formula & space group & system & theory & remark & result \\
\hline
bare Al(111) & - & ordered monolayer of the carboxylic acid C13H23F3O2 (R-COOH → RCOO* + ½ H2, R = 12,12,12-trifluorododecyl), 3.63 molecules per nm², 1 per cell & r2SCAN+rVV10 on rev-vdW-DF2 geometries & this kind of calculation missed its lab check; such changes were mostly too negative; a thicker slab binds a little more weakly & coating-induced work function change -0.48 eV \\
bimolecular gas-phase exchange Sc(CH3)2Br + Al(CH3)3 → Sc(CH3)3 + Al(CH3)2Br & - & - & ωB97M-V//ωB97X-D3(BJ) & not checked against measurements & enthalpy of reaction at 298 K 67.8 kJ/mol; molar Gibbs energy change on reaction at 100 °C and a pressure of 1 bar 62.5 kJ/mol; molar Gibbs energy change on reaction at 200 °C and a pressure of 1 bar 60.9 kJ/mol; molar Gibbs energy change on reaction at 300 °C and a pressure of 1 bar 59.3 kJ/mol; molar Gibbs energy change on reaction at 400 °C and a pressure of 1 bar 57.6 kJ/mol \\
InGaZnO4 & P2/m & Li on Zn's site next to interstitial F, with its cations ordered, net spin 1 μB at charge -1 and 0 μB at charge -2 & HSE06 + one-dimensional multiphonon theory & the pair isn't bound at some charges; such values missed their lab check badly, and real capture can be far faster & direct nonradiative multiphonon electron capture cross section at room temperature, initial charge state -1 4.6e-17 cm²; direct nonradiative multiphonon electron capture cross section at T = 150 K, initial charge state -1 2.4e-17 cm²; direct nonradiative multiphonon electron capture cross section at T = 450 K, initial charge state -1 5.6e-17 cm²; Cn (300 K, direct multiphonon capture, defect charge q = -1 before capture) 1.1e-09 cm³/s; local Arrhenius activation energy of the electron-capture cross-section σn at about 300 K, trap charge -1 before capture 0.02 eV \\
Si(100)-(2×1) with one Si–OH and one Si–H on every dimer (same-side OH ordering along the row) & - & reaction O-H* + Zr(NMe2)4 → O-Zr(NMe2)3* + HNMe2 (first ligand exchange), 1.18 nm² cell & r2SCAN+rVV10 & this method missed its lab check on barriers; no saddle was found; the barrier from the intact adsorbed state is unknown & E_act, referenced to the start of the path 0.00 eV \\
[Cd(C3H4N2)2(H2O)4]²⁺ dissolved in water & - & octahedral, singlet, ligand bound by 2 ring N, protonated at ring N ×2; ligand, in any protonation state: imidazole & B3LYP-D4/C-PCM with no outer waters & - & Cd–N_ring bond distance 2.264 angstrom; shortest bond distance between cadmium and an aqua ligand 2.400 angstrom; maximum Cd–O(water) bond length 2.413 angstrom \\
the gas-phase dissociative electron attachment e⁻ + Ga(NH2)(NHtBu)2 → Ga(NHtBu)2 + NH2⁻ & - & - & ωB97M-V//ωB97X-D3(BJ) & not checked against measurements & reaction threshold energy from thermochemistry at 0 K 3.12 eV \\
a-InGaZnO (In:Ga:Zn = 2:1:2) & - & In atom (bonded to 5 O; 2.54 Å from the defect) at interstitial H (charge +1; as a hydroxyl; nearest metals Zn at 2.4 Å, Zn at 2.4 Å, In at 2.5 Å, In at 2.6 Å and Ga at 2.7 Å) & HSE06 on r2SCAN geometries & such values missed their lab check, which had only other elements; a learned potential made the glass & ¹¹⁵In nuclear quadrupole coupling constant (C_Q) 226 MHz \\
4H-carborundum & - & complex of a vanadium atom occupying a silicon lattice site and a boron atom occupying a carbon lattice site, 4H polytype, charge -1, spin 1/2, on the quasi-cubic site of C and the quasi-cubic site of Si, about Cs symmetry, nucleus: V with 3 C at 1.97 to 1.98 Å and 1 B at 2.00 Å, part of the defect and with the most spin & DD-PBE0 on HSE06 geometries & transition-metal guests' couplings missed their lab check; a mean over unlike nuclei or directions; sensitive to the k-mesh; the orbital term is left out, and may be large & isotropic ⁵¹V hyperfine coupling constant -54.1 MHz; ⁵¹V anisotropic hyperfine coupling constant b (A∥ = A_iso + 2b) -83.0 MHz \\
hexagonal lanthanum(III) oxide & - & point defect Sc_La, charge 0, atom: O with 5 La at 2.51 to 2.75 Å and 1 Sc at 3.23 Å, 3.2 Å from the defect & r2SCAN ΔSCF & such values missed their lab check & O 1s core-level shift relative to the same site in the perfect crystal -0.17 eV; O 1s core-level binding energy shift relative to the average over O sites in the perfect crystal -0.43 eV; initial-state O 1s binding-energy shift with respect to the corresponding site in the pristine crystal -0.17 eV; final-state term of the O 1s CLS (referenced to the equivalent site in the defect-free bulk) 0.00 eV \\
orthorhombic (Pca2_1) ZrO2(111) ferroelectric capacitor with Ru(0001) electrodes at zero bias & - & 6 cation planes thick, hcp Ru strained to fit the film, abrupt single-domain model, polarization counted from cubic fluorite, with 1/2 H added for each outermost cation at its top interface, polarized away from the top interface & RPBE on r2SCAN+rVV10 geometries & not checked against measurements & top-contact Schottky barrier for electrons minus that of the stoichiometric contact 0.08 eV \\
Zn2SnO4 & P4122 & K on Sn's site, in the growth that favours it most, with chemical potentials relative to the elements of -2.36 eV for K and -3.41 eV for Sn & r2SCAN with HSE06 band edges & not converged with the cell's size; not checked against measurements & ΔEf(q = 0) with the Fermi energy at the VBM 6.70 eV \\
intermediate II of the aqueous-phase acid hydrolysis of Ge–Se in GeH2(OH)–SeGeH3 (GeSe cluster) with H3O⁺ & - & 3 further explicit waters, etchant at 1 mol/L, associative path; at this point: adduct & ωB97M-V/SMD//B3LYP-D4 & - & Wiberg bond index of the Ge–Se bond to the leaving group 0.29; central Ge atomic charge (IAO) 1.09 e; IAO partial charge of the leaving selenium atom -0.13 e \\
Sb_Si at the (211) twin boundary in C11b MoSi2 & - & substituting for Si 1.2 Å from the boundary plane, one solute atom per 0.85 nm² & r2SCAN meta-GGA & not checked against measurements & energy change on moving the solute from a substitutional site in bulk MoSi2 to the segregation site -0.24 eV \\
V_Ge near the fully strained Si0.5Ge0.5/Si(001) heterointerface & - & 2.1 Å into the Si0.5Ge0.5 from interface 1, at a site bonded to 4 Si & r2SCAN meta-GGA & one site in one model; a metastable level in HSE06; a nearby site is lower; a lower state of another sort isn't counted; not converged with the cell's size; the same calculation in HSE06 missed its lab check & trap energy ET − EV for the 0/-2 transition, with respect to the Si0.5Ge0.5 valence band 0.14 eV \\
Ti on Mo's site in free-standing monolayer MoSSe (Janus 2H) & - & - & HSE06 hybrid DFT & the spin is unsure; may be a broken-symmetry spin state; such sites, shapes and spins missed their lab check & total spin magnetization for charge state +1 1 μ_B; total spin magnetization for charge state 0 0.0 μ_B \\
Ge atom dissolved interstitially in amorphous Ni55W45 & - & relaxed from the largest voids, mean over sites & r2SCAN meta-GGA & not checked against measurements; a learned potential made the glass & solution energy referenced to bulk Ge -0.17 eV \\
PtAl2 & Fm-3m & P migration by the interstitial mechanism, at rest P takes a site of Pt and pushes that atom out, at the highest saddle for diffusion in three dimensions, P next to 4 Al and 3 Pt, host Al displaced off the lattice sites & r2SCAN meta-GGA & rough, from a coarse k-mesh & relaxation volume ΔV_rel 15.2 Å^3 \\
fluorinated wurtzite ZnO(10-10), with 11.9 F per nm² & - & surface Zn atom (bonded to 2 F and O, and to F of the adsorbate; 1.2 Å below the adsorbate-free surface's top heavy atom; one of 2 alike) beside reacted ClF3 (split into ClF2 (on O and Zn) and F (on Zn)), coverage 0.75 per nm² & HSE06 ΔSCF on r2SCAN+rVV10 geometries & its lab check passed, but had no case like this; the surface is metastable, as it has a lower form; its calibration, in a metal, may not carry over; other products may be lower & Zn 2p3/2 BE (vs. E_vac of the adsorbate-free surface, one-point calibration to experiment) 1028.83 eV \\
gaseous Te(NEt2)(OH) & - & name: (diethylamido)(hydroxo)tellurium & G0W0@ωB97X-D3(BJ)//ωB97X-D3(BJ) & not checked against measurements & IE of occupied level 20, numbered from the top with degenerate levels merged 27.8 eV; IE of occupied level 21, numbered from the top with degenerate levels merged 30.3 eV \\
a-InGaZnO (In:Ga:Zn = 2:3:1) & - & Ga atom (bonded to 4 O; 3.90 Å from the defect) at interstitial H (charge +1; as a hydroxyl; nearest metals Ga at 2.4 Å, Ga at 2.5 Å, In at 2.7 Å, Ga at 2.9 Å and Ga at 3.0 Å) & HSE06 on r2SCAN geometries & such values missed their lab check; a learned potential made the glass & quadrupole interaction constant C_Q of the ⁷¹Ga nucleus 17.7 MHz \\
bare GeO2(110) in the rutile structure & - & ordered monolayer of the thiol C4H10S (R-SH → RS* + H*, R = butyl, H* on a surface anion), 4.2 molecules per nm², 3 per cell & rev-vdW-DF2 & this kind of calculation missed its lab check; sensitive to the slab's thickness; such changes were mostly too negative; not every molecule is bonded to the surface; protons moved, so the layer isn't quite the equation's product & work function shift ΔΦ on coating (vacuum-level step, excluding band bending) -1.63 eV \\
wurtzite AlN with Zn on 8.33% of the cation sites and Hf on 8.33% of the cation sites & - & (0001) film at 0% biaxial strain, one quasi-random Al40Zn4Hf4N48 cell, lowest unconstrained path found for polarization reversal in 48 formula units & HSE06 on r2SCAN+rVV10 geometries & - & computed bandgap energy (at the transition state) 3.64 eV \\
monoclinic ZrO2 & P21/c & F on O's site next to Y on Zr's site, charge +1, spin 1/2, on the O site with 3 Zr at a mean 2.09 Å, about C1 symmetry, nucleus: F with 2 Zr at 2.13 to 2.29 Å and 1 Y at 2.23 Å, part of the defect, 2.82 Å from the atom with the most spin & DD-PBE0 on HSE06 geometries & - & isotropic part of the fluorine-19 hyperfine coupling 3.25 MHz; ¹⁹F axial hyperfine parameter (A∥ − a_iso)/2 6.37 MHz; net unpaired spin inside the atomic Voronoi polyhedron 0.002 electrons \\
α-cristobalite SiO2(101) with 4.9 single silanols per nm² & - & band of the O-H stretch of OH bonded to Hf (the higher in wavenumber of 2 such; one mode per cell) at the reacting site after the step O-HfCl2(OH)* + H2O → O-HfCl(OH)2* + HCl (earlier: HfCl4 binds at O-H and loses Cl as HCl, then H2O replaces the grafted group's Cl with OH, releasing HCl), 1.6 nm² cell & DFT (PBEsol) & the product may have lower forms & bond length averaged over the stretching bonds 0.964 angstrom \\
uncovered (0001) face of ruthenium & - & band of the Ru-C stretch of CH bonded to two C and Ru (mixed with the skeletal bend at CH bonded to two C and Ru; one mode per cell) at the reacting site before the step C5H5* → C5H4* + H* (earlier: Cp is adsorbed alone), 1.0 nm² cell & DFT (PBEsol) & - & bond length averaged over the stretching bonds 2.143 angstrom \\
orthorhombic titanium disilicide & Cmcm & point defect Cr_Si, the lowest of the inequivalent sites & RPBE on r2SCAN geometries & not checked against measurements & heat of solution of chromium (references: bulk Cr and bulk Si) 1.01 eV \\
OH-terminated bixbyite In2O3(111) with a bridging OH density of 3.4 nm⁻² & - & surface In atom (bonded to 5 O, and to N of the adsorbate; 1.1 Å below the adsorbate-free surface's top heavy atom; one of 2 alike) beside the adsorbed product of the step O-H* + Ti(NMe2)4 → O-Ti(NMe2)3* + HNMe2, coverage 0.56 per nm² & HSE06 ΔSCF on r2SCAN+rVV10 geometries & its lab check passed, but had no case like this; the product may have lower forms & In 3d5/2 BE shift from the substrate signal -0.12 eV \\
interstitially incorporated H close to where an amorphous SiO2 film meets a single layer of MoS2 & - & 0.4 Å into the monolayer MoS2 from interface 1, bonded to 1 O at charge +1, bonded to 1 S at charge -1 & HSE06+D3(BJ) & one site in one model; includes a wider rearrangement of the stack; its depth differs with its charge; this method missed its lab check & effective electron correlation energy, U_eff, of the defect in charge state 0 -0.02 eV \\
Sb_3 on hydroxylated monoclinic HfO2(-111) (2.3 terminal, 2.3 bridging OH per nm²) & - & lowest form found, unreacted with the surface & DFT (PBEsol) & the same calculation in r2SCAN+rVV10 missed its lab check & energy released per atom when isolated adatoms aggregate into the cluster (positive if exothermic) 1.48 eV; E_detach (one atom to an isolated adatom) 1.93 eV; binding energy per atom relative to free atoms (positive = bound) 2.38 eV \\
Zn adatom on a free-standing 1T-PtS2 monolayer containing a single top-layer S vacancy & - & - & HSE06+rVV10 on r2SCAN+rVV10 geometries & the same calculation in r2SCAN+rVV10 missed its lab check & E_bind at the most favourable binding site, free-atom reference, positive when bound 1.67 eV; energy of the transition state for crossing the sheet, with the free atom as zero 0.45 eV \\
Si–Si bond breaking by HF attack on SiH2(SiH3)-SiH3 in water (cluster model for Si) & - & 2 further explicit waters, etchant at 1 mol/L, associative path & ωB97M-V/C-PCM//B3LYP-D4 & this method missed its lab check & free energy of the pre-reaction complex with respect to the isolated reactants at 25 °C 35.5 kJ/mol; free energy of TS1 with respect to the isolated reactants at 25 °C (Si–F formation with 2 H transfers) 139.6 kJ/mol; ΔG of the adduct intermediate with respect to the separate reactants at 25 °C 135.4 kJ/mol; ΔG(separated reactants → TS2) at 25 °C (H transfer with Si–Si bond breaking) 143.2 kJ/mol; G(product complex) − G(separated reactants) at 25 °C -52.8 kJ/mol \\
a-InGaZnO (In:Ga:Zn = 1:3:2) & - & O atom (neighbours Ga at 1.85 Å (which has 4 O), Ga at 1.89 Å (4 O), Ga at 1.98 Å (5 O), In at 2.49 Å (6 O); 2.43 Å from the defect) at an O vacancy (charge +2; the missing O was bonded to 1 In, 2 Ga and 1 Zn; nearest metals In at 2.0 Å, Ga at 2.3 Å, Zn at 2.4 Å, Ga at 2.4 Å and In at 2.7 Å), 1 eV broadening, energy scale calibrated to ZnO's measured peak & LAK with a full core hole on r2SCAN geometries & not checked against measurements; a learned potential made the glass; includes a lasting rearrangement of the glass & X-ray absorption cross-section σ at O K-edge peak 1 of 3 1.22 Mb; absolute height of the 2nd of 3 peaks in the oxygen K-edge absorption spectrum 0.94 Mb; O K-edge XANES peak cross-section (peak 3 of 3) 0.67 Mb \\